Simulation summary

* Hg3 S4 Tl2 (C2/c): r2SCAN meta-GGA net magnetic moment μ 0.0 μB per atom